DFT results

Sr4Zr3O10 (Ruddlesden-Popper), (001) film, -2% epitaxial strain, P21/c structure by r2SCAN+rVV10 (remark: not checked against measurements; the Ruddlesden-Popper cell can't hold tilts that may lower it) => mean bond distance around Sr 2.624 Å, shortest Sr bond length 2.454 Å, Sr-site ECoN 6.9, maximum atomic displacement of Sr relative to its ideal position 0.17 Å, mean bond distance around Zr 2.082 Å, shortest Zr bond length 2.058 Å
perovskite SrTiO3 with 4 Ca for Sr in 8 formula units, one quasi-random cell, (111) film clamped to the lattice of SrRuO3, space group P1 by r2SCAN+rVV10 (remark: not checked against measurements) => mean bond distance around Sr 2.693 Å, shortest Sr bond length 2.473 Å, Sr-site ECoN 10.3, maximum atomic displacement of Sr relative to its ideal position 0.16 Å, mean bond distance around Ca 2.523 Å, shortest Ca bond length 2.360 Å